Calculated properties

LAK with a full core hole on r²SCAN geometries predicts that the O atom (of those within 4 Å) whose 1s level changes most at an O vacancy (charge +2) in amorphous In-Ga oxide (In:Ga = 3:1) (remark: such values missed their lab check; a learned potential made the glass; some sites include a lasting rearrangement of the glass) has a 1σ spread in the O K-edge centroid shift across 16 sites of 0.26 eV, a 5-site average of the K-edge NEXAFS centroid shift for O bonded to 2 In and 1 Ga, with respect to the same atom in the defect-free cell of -0.09 eV, a 4-site average of the K-edge NEXAFS centroid shift for O bonded to 3 In and 1 Ga, with respect to the same atom in the defect-free cell of -0.14 eV and a shift of the centroid of the O K-edge absorption (relative to the same atom without the defect, mean over the 4 sites where it's bonded to 4 In) of -0.13 eV.
LAK with a full core hole on r²SCAN geometries gives the O atom (of those within 4 Å) whose 1s level changes most at an O vacancy (charge +2) in a-In-Zn-O (cation ratio In:Zn = 1:3) (remark: such values missed their lab check; a learned potential made the glass; some sites include a lasting rearrangement of the glass) a 1σ spread in the O K-edge centroid shift across 16 sites of 0.21 eV, a 4-site average of the K-edge NEXAFS centroid shift for O bonded to 2 In and 2 Zn, with respect to the same atom in the defect-free cell of 0.00 eV, a 6-site average of the K-edge NEXAFS centroid shift for O bonded to 1 In and 3 Zn, with respect to the same atom in the defect-free cell of -0.04 eV and a shift of the centroid of the O K-edge absorption (relative to the same atom without the defect, mean over the 3 sites where it's bonded to 4 Zn) of -0.28 eV.
r²SCAN with half a core hole predicts that the O atom (of those within 4 Å) whose 1s level changes most at an O vacancy (charge +2) in In-Ga-Zn oxide (amorphous, 4:1:1 metal atomic ratio) (remark: such values missed their lab check; a learned potential made the glass; some sites include a lasting rearrangement of the glass) has a 1σ spread in the O K-edge centroid shift across 16 sites of 0.34 eV, a 3-site average of the K-edge NEXAFS centroid shift for O bonded to 2 In and 1 Ga, with respect to the same atom in the defect-free cell of -0.16 eV, a shift of the centroid of the O K-edge absorption (relative to the same atom without the defect, mean over the 3 sites where it's bonded to 2 In, 1 Ga and 1 Zn) of -0.21 eV and a shift of the centroid of the O K-edge absorption (relative to the same atom without the defect, mean over the 3 sites where it's bonded to 3 In) of -0.28 eV.
r²SCAN with a full core hole predicts that the O atom (of those within 4 Å) whose 1s level changes most at an O vacancy (charge +2) in In-Ga-Zn oxide (amorphous, 1:3:2 metal atomic ratio) (remark: such values missed their lab check; a learned potential made the glass; some sites include a lasting rearrangement of the glass) has a 1σ spread in the O K-edge centroid shift across 16 sites of 0.28 eV, a 5-site average of the K-edge NEXAFS centroid shift for O bonded to 2 Ga and 1 Zn, with respect to the same atom in the defect-free cell of -0.09 eV, a shift of the centroid of the O K-edge absorption (relative to the same atom without the defect, mean over the 3 sites where it's bonded to 3 Ga) of -0.01 eV and a shift of the centroid of the O K-edge absorption (relative to the same atom without the defect, mean over the 3 sites where it's bonded to 1 In, 2 Ga and 1 Zn) of -0.14 eV.
r²SCAN with half a core hole predicts that a hydroxyl's O at interstitial H (charge +1) in amorphous In-Ga-Zn oxide (In:Ga:Zn = 1:1:2) (remark: such values missed their lab check; a learned potential made the glass; some sites include a lasting rearrangement of the glass) has a 1σ spread in the O K-edge centroid shift across 16 sites of 0.25 eV, a 3-site average of the K-edge NEXAFS centroid shift for O bonded to 1 Ga and 1 Zn, with respect to the same atom in the defect-free cell of 1.31 eV, a 4-site average of the K-edge NEXAFS centroid shift for O bonded to 2 In and 1 Zn, with respect to the same atom in the defect-free cell of 1.39 eV and a 3-site average of the K-edge NEXAFS centroid shift for O bonded to 1 In and 2 Zn, with respect to the same atom in the defect-free cell of 1.37 eV.
r²SCAN with a full core hole gives a hydroxyl's O at interstitial H (charge +1) in amorphous In-Ga-Zn oxide (In:Ga:Zn = 1:3:6) (remark: such values missed their lab check; a learned potential made the glass; some sites aren't minima in HSE06; some sites include a lasting rearrangement of the glass) a 1σ spread in the O K-edge centroid shift across 15 sites of 0.18 eV, a 3-site average of the K-edge NEXAFS centroid shift for O bonded to 1 Ga and 1 Zn, with respect to the same atom in the defect-free cell of 0.89 eV, a 3-site average of the K-edge NEXAFS centroid shift for O bonded to 1 In and 2 Zn, with respect to the same atom in the defect-free cell of 0.95 eV and a shift of the centroid of the O K-edge absorption (relative to the same atom without the defect, mean over the 3 sites where it's bonded to 3 Zn) of 0.87 eV.